Computed values

crystal	symmetry	case	method	remark	result
wurtzite AlN	P63mc	Y on Al's site next to a vacancy of N, charge +3, atom: Y with 4 N at 2.14 to 2.83 Å, part of the defect	PBEsol ΔSCF on r²SCAN geometries	such values missed their lab check, which had only other elements	ΔE_B(Y 3d) relative to Y_Al (q = 0) 2.58 eV
bulk InN (P63mc) in which germanium occupies 6.25% of the indium positions (impurity density 2.0×10²¹ cm⁻³)	-	without spin-orbit coupling, periodic arrangement of neutral dopant atoms, undoped bulk r2SCAN cell dimensions	HSE06 on r²SCAN geometries	not checked against measurements	free electrons per dopant 1; calculated intrinsic band gap of the host material 0.668 eV
thermal ALD of CoSi on Co/Si-terminated CoSi(100) from CoCp2, then Si2Cl6, then H2	-	doses: 10 Pa for 2 s then 100 Pa for 10 s then 100 Pa for 10 s, with 5 s purges	a mean-field microkinetic model on RPBE//rev-vdW-DF2 (worse than guessing on published processes)	this model missed its lab check; growth from the precursor alone may be false; the model has no sink for the precursor's carbon, so any that stays limits growth; some by-products' volatility is assumed; no growth of CoSi; that may be false, as this functional puts deposition too far uphill	net Co gain per ALD cycle at a substrate temperature of 100 °C 0.00 atoms/nm²; net Si gain per ALD cycle at a substrate temperature of 100 °C 0.00 atoms/nm²; net Co gain per ALD cycle at a substrate temperature of 200 °C 0.00 atoms/nm²; net Si gain per ALD cycle at a substrate temperature of 200 °C 0.00 atoms/nm²; net Co gain per ALD cycle at a substrate temperature of 300 °C 0.044 atoms/nm²; net Si gain per ALD cycle at a substrate temperature of 300 °C 0.044 atoms/nm²
elementary step CH3C(C)NCCH2* → CH3CC* + CH2CN* over Al/Cu-terminated η2-CuAl(001) with lattice axes ordered b < c < a	-	-	optB88-vdW//rev-vdW-DF2	the same calculation in rev-vdW-DF2 missed its lab check	barrier height from the adsorbed reactant to the transition state 1.31 eV
trinickel silicide	Pm-3m	P interstitial defect (P_i), P at its preferred site, with 6 Ni and 2 Si in its coordination shell	DFT (r2SCAN)	-	q_Bader(P) -0.63 e; Bader atomic volume of phosphorus 12.0 Å³
oxidative addition Pt(CH2CHCH2)2(g) + HCl(g) → PtH(CH2CHCH2)2Cl(g)	-	-	transition-state theory with Eckart tunneling on ωB97M-V//ωB97X-D3(BJ)	this method missed its lab check on rates; may be far slower at low pressure	log10 of the per-collision reaction probability at 100 °C in the high-pressure limit -16.4; log10 of the per-collision reaction probability at 200 °C in the high-pressure limit -13.7; log10 of the per-collision reaction probability at 300 °C in the high-pressure limit -11.9; log10 of the per-collision reaction probability at 400 °C in the high-pressure limit -10.7
thermal ALD of NiAl on Al-terminated NiAl(100) from Ni(dmap)2, then Al(CH3CH(CH2)CH3)3	-	doses: 10 Pa for 2 s then 100 Pa for 10 s, with 5 s purges, dmap: 1-dimethylamino-2-propoxide	a mean-field microkinetic model on r²SCAN+rVV10//rev-vdW-DF2 (worse than guessing on published processes)	this model missed its lab check; growth from the precursor alone may be false; the precursor already loosens a ligand as it lands; the model has no sink for the precursor's carbon, so any that stays limits growth; saturation is unsure, as dense layers rebuild the surface; unlimited, CVD-like growth from an endless supply of gas, with solid Al2O3 favoured; the amount may depend on the film's assumed reach; the co-reactant alone keeps depositing its own metal; not yet steady	net Al gain per ALD cycle at a substrate temperature of 400 °C 57000 atoms/nm²; net Ni gain per ALD cycle at a substrate temperature of 400 °C 46000 atoms/nm²
α-alumina	R-3c	Zr replacing Al next to Zn replacing Al (ZrAl–ZnAl), charge +1, spin 1/2, about C1 symmetry, nucleus: Al with 6 O at 1.85 to 2.02 Å, 2.02 Å from the atom with the most spin	r²SCAN on HSE06 geometries	the isotropic part lacks core polarization	²⁷Al isotropic hyperfine coupling constant -8.37 MHz; ²⁷Al anisotropic hyperfine constant b (A∥ = a + 2b) 0.58 MHz
Si0.5Ge0.5(100)-(2×1), with one Cl on each dimer atom	-	etch step (*Si)2(*SiCl)GeCl + Cl(g) → (*Si)(*SiCl)GeCl2 + *Si• (Cl• breaking the Ge-Si back bond, from the Ge side), at a site where one Ge atom starts bonded to Cl at 2.16, Si at 2.40, Si at 2.41, Si at 2.46 Å, 1.22 nm² cell	r²SCAN+rVV10	not checked against measurements; one random arrangement of the alloy; without the halogen atom's spin-orbit coupling	adsorption energy of the reactant in the initial state, negative when bound -0.31 eV
β-Si3N4(0001) with 6.0 NH2/nm² and 6.0 NH/nm²	-	band of the rock of CH3 bonded to C (mixed with the twist of CH2 bonded to C and Si; one mode per cell) at the reacting site after the step N-H* + Si(nPr)(OMe)3 → N-Si(nPr)(OMe)2* + MeOH, computational cell 1.5 nm² in area	DFT (PBEsol)	not checked against measurements; the product may have lower forms; rough, from few k-points	infrared intensity per cell, sum of the two in-plane polarizations 2.3 km/mol
Zn on Hf's site near the interface of amorphous HfO2 on amorphous InGa3Zn2O8	-	1.0 Å into the amorphous HfO2 from interface 1, at a site bonded to 5 O	hybrid DFT (HSE06)	one site in one model; this method missed its lab check	isotropic hyperfine coupling constant A_iso of the 17O nucleus with the most spin density, charge state -1 -39.0 MHz
4H-silicon carbide	-	Cl replacing C next to B replacing Si (ClC–BSi), 4H polytype, charge -1, spin 1/2, on the hexagonal site of C and the quasi-cubic site of Si, about C1 symmetry, nucleus: Si with 4 C at 1.88 to 1.89 Å, 2.68 Å from the atom with the most spin	PBEsol on HSE06 geometries	rough, as it's sensitive to the k-mesh; the isotropic part lacks core polarization	isotropic hyperfine interaction with the ²⁹Si nucleus -38.4 MHz; axial spin-dipolar term b of the ²⁹Si A-tensor (A∥ = a_iso + 2b) -1.47 MHz
H_i defect in amorphous Ga-Zn oxide, cation ratio Ga:Zn = 1:2	-	sample-averaged	DD-PBE0 + transition-state theory with r²SCAN prefactors	a learned potential made the glass; the activation energy is too high, to judge by measurements	common logarithm of the defect's effective diffusion coefficient in cm² s⁻¹, 100 °C, E_F = E_C, trapping at charge -1 included -23.8; common logarithm of the defect's effective diffusion coefficient in cm² s⁻¹, 200 °C, E_F = E_C, trapping at charge -1 included -19.0; common logarithm of the defect's effective diffusion coefficient in cm² s⁻¹, 300 °C, E_F = E_C, trapping at charge -1 included -15.9
ordered Ga0.75Al0.25P	P-43m	Nb replacing Al (NbAl), alloy with ordered site occupancies	DFT (r2SCAN)	the spin is unsure	no. of unpaired e⁻ (charge +2) 0.0; no. of unpaired e⁻ (charge +1) 1; no. of unpaired e⁻ (charge 0) 2; m_loc(Nb), q = +1, PAW-sphere projection 0.68 μ_B; m_loc(Nb), q = 0, PAW-sphere projection 1.25 μ_B
SiCH3(a) + H(a) → CH4(a) + Si(a) on W(110)	-	-	harmonic transition-state theory on RPBE//rev-vdW-DF2	only an estimate, as no saddle converged	log10 k_fwd (s⁻¹ per site, unit coverages) at 200 °C -7.1; log10 k_fwd (s⁻¹ per site, unit coverages) at 300 °C -3.7; log10 k_fwd (s⁻¹ per site, unit coverages) at 400 °C -1.2; log10 k_b (s⁻¹ per site, unit coverages) at 300 °C 1.4
amorphous ternary oxide containing indium and zinc in a mole ratio of 5 to 1	-	O atom (bonded to 3 In and 1 Zn at 2.04 to 2.31 Å), sample 3, generated by quenching, no defect introduced	r²SCAN with semicore states	such values missed their lab check; a learned potential made the glass	nuclear quadrupole coupling constant C_Q of ¹⁷O -1.87 MHz